Computed values

When neutral cadmium on the magnesium site in Cd4Mg2S3Se3 in P-3m1 (36-atom simulation cell) is calculated with DFT (PBE) (remark: doubtful: the average over energy may be far from the value at the Fermi level itself, and can even change the other way), the N(E) within ~0.4 eV of EF is 0.085 states/eV per atom.

When Sn3S5Se in Cm is calculated with PBE+D3(BJ), the ΔHf is -0.50 eV atom⁻¹.

We ran DFT (PBEsol) on the (110) surface of B2 CoAl in Pm-3m (12.0 Å film) and found that its average nearest-neighbor distance ⟨dNN⟩ is 2.422 Å, its slab thickness between the outermost nuclei is 10.23 Å and its shortest interatomic distance is 2.378 Å.

When ordered Sn0.75Si0.25O2 in R-3 is calculated with HSEsol, the theoretical maximum gap around the Fermi energy is 2.870 eV and the theoretical HOMO-LUMO gap is 2.870 eV.

When substitutional nitrogen on the oxygen site in cupric oxide (CuO) in P4_2/mmc (dopant: N, 25%) is calculated with SCAN, the N(E) within ~0.4 eV of EF is 0.432 states/eV per atom.

When the (100) surface of FeMoAs2 in Pmn2_1 (10.0-Å-thick slab) is calculated with DFT (PBE), the specific surface energy is 1.40 J m-2.

When substitutional germanium on the gallium site (site 2 of 3) in Ga6AsN5 in P31m (substituted fraction x = 1/18) is calculated with DFT (PBE), the lattice parameter a is 5.849 Å, the unit-cell parameter c is 5.450 Å, the average distance from the impurity site to the 4 nearest atoms is 1.958 Å and the ΔV/V (per-atom volumes) is 0.963 %.

When ordered Ta0.5Nb0.5PO5 in P4mm is calculated with DFT (PBE), the lattice parameter a is 6.501 Å and the unit-cell parameter c is 4.123 Å.

When the (100) surface of Sc4YN5 in C2/m (14.1-Å-thick slab) is calculated with DFT (PBE), the IP is 3.81 eV.

When a neutral In vacancy (site 2 of 2) in In2GaAlO6 in R3 (40-atom cell) is calculated with vdW-DF-cx, the total spin magnetic moment of the cell is 3 μ_B and the maximum local spin moment is 0.383 μ_B.

We ran DFT (PBEsol) on As substituting for Si in C3Si in P3m1 (1 in 9) and found that its substitutional energy is 3.55 eV.

When rhombohedral bismuth is calculated with DFT (PBE), the lattice parameter a is 4.589 Å, the unit-cell parameter c is 12.12 Å, the mass per unit volume is 9.422 g/cm3, the average nearest-neighbor distance ⟨dNN⟩ is 3.112 Å and the shortest interatomic distance is 3.112 Å. Measurements on it find a = 4.55, c = 11.862 Å (α, rhombohedral, hexagonal axes) and a density of 9.8 g/cm³ (rhombohedral, 298 K).

We ran SevenNet-0 (machine-learned potential) on the neutral sulfur vacancy (next to 4 Zn) in MgZn2S2Se in P3m1 (24-atom supercell, elemental reference states) and found that its formation energy is 3.67 eV.

When neutral platinum on the aluminum site in D0c Pt3Al (32-atom simulation cell) is calculated with r2SCAN meta-GGA, the N(E) within ~0.4 eV of EF is 0.702 states/eV per atom.

When Y2AlGaO6 in R-3 is calculated with DFT (PBEsol), the effective mass of electrons is 1.84 m0.

When neutral copper in an interstitial position in cerium sesquioxide (Ce2O3) in P-3m1 (30-atom simulation cell) is calculated with DFT (PBEsol), the total spin magnetic moment of the cell is 10.99 μ_B and the maximum local spin moment is 0.871 μ_B.

When Zr2TaCo2Si3 in Cmc2_1 is calculated with DFT (PBEsol), the N(E) within ~0.4 eV of EF is 0.647 states/eV per atom.

We ran rigid-ion Morse (force field) on Ba2SrCaSn4O12 in I4/mmm and found that its Debye temperature derived from elastic moduli is 449.4 K.

We ran HSE06@PBE on the (110) surface of zinc-blende gallium arsenide (4.1-Å-thick slab) and found that its electron affinity χ is 3.48 eV. Experimentally, the (110) surface of GaAs (F-43m) has an electron affinity of 4.07 eV (single crystal, (110) face, photoelectric threshold minus gap).

We ran HSE06 hybrid DFT on the (110) surface of rock-salt calcium telluride (20.0-Å-thick slab) and found that its IP is 4.76 eV.

When the (010) surface of MoAg in P2_1/m (6.1-Å-thick slab) is calculated with DFT (PBEsol), the N(E) within ~0.2 eV of EF is 0.843 states/eV per atom.

We ran DFT (PBE) on a neutral Mg vacancy in h-MgO in P63/mmc (32-atom cell) and found that its maximum local spin moment is 0.287 μ_B.

We ran DFT (PBEsol) on substitutional iron on the aluminum site in In2AlPAs2 in Cm (dopant: Fe, 25%) (remark: doubtful: the moment doesn't fit the electron count, so bands are partly filled on this k-mesh) and found that its total spin magnetic moment of the cell is 4.471 μ_B and its maximum local spin moment is 3.107 μ_B.

When a freestanding sheet of ordered GaSe0.5S0.5 is calculated with r2SCAN meta-GGA, the lattice parameter a is 3.688 Å, the unit cell dimension b is 6.382 Å, the average nearest-neighbor distance ⟨dNN⟩ is 2.371 Å, the out-of-plane distance between the outermost atoms is 4.820 Å and the average distance between Se and its 3 nearest neighbours is 2.453 Å.

We ran DFT (PBE) on the (100) surface of SnSi4CGe4 in Imm2 (3.8 Å film) (remark: doubtful) and found that its work function φ is 4.39 eV.

When the neutral oxygen vacancy (site 4 of 6) in MgZn2O3 in Cm (36-atom simulation cell) is calculated with DFT (PBE), the mean radial displacement of the defect's first coordination shell (positive outward) is -0.182 Å and the largest displacement magnitude among host-lattice atoms is 0.209 Å.

When barium aluminum tantalate (Ba2AlTaO6) in Fm-3m is calculated with HSE06+D3(BJ), the theoretical maximum gap around the Fermi energy is 5.206 eV and the theoretical HOMO-LUMO gap is 5.206 eV.

We ran PBE+D3(BJ) on InGa2As3 in I-4m2 and found that its atomic volume is 24.8 A^3/atom.

When the (10-10) surface of CdI2-type palladium ditelluride (14.0-Å-thick slab) is calculated with DFT (PBEsol), the N(E) within ~0.2 eV of EF is 0.373 states/eV per atom.

We ran DFT-LDA on neutral sulfur on the tin site in SnMoS4 in P-6m2 ((0001) biaxial strain ε = +2.4%, 24-atom cell, relative to the pure elements) and found that its formation energy is 2.21 eV.

When the (001) surface of CrB-type niobium monoboride in Cmcm (7.9-Å-thick slab) is calculated with r2SCAN meta-GGA (remark: doubtful), the N(E) within ~0.2 eV of EF is 0.259 states/eV per atom.

When the (100) surface of TiIrO4 in Cmmm (9.5-Å-thick slab) is calculated with DFT-LDA, the N(E) within ~0.2 eV of EF is 0.609 states/eV per atom.